We ran r2SCAN+rVV10 on NaKSi8 (P2/m) and found that its formation energy from the elements is 0.0 eV/atom.

We ran r2SCAN+U+rVV10 on MnZnGe2O6 (C2/c) and found that its formation energy from the elements is -1.9 eV/atom.

When NbKS3 (Cmc2_1) is calculated with HSE06, the formation energy from the elements is -1.2 eV/atom.

We ran LDA on AlZn4P (F-43m) and found that its formation energy from the elements is 0.6 eV/atom.

When GeBr2Cl (C2/m) is calculated with r2SCAN+D4, the formation energy from the elements is -0.8 eV/atom.

We ran r2SCAN+U on Pt2CoO6 (P4_2/mnm) and found that its formation energy from the elements is -0.8 eV/atom.

We ran r2SCAN+rVV10 on FrCaI3 (P63/mmc) and found that its formation energy from the elements is -1.8 eV/atom.

When Mn4F11 (P1) is calculated with r2SCAN+U, the formation energy from the elements is -2.8 eV/atom.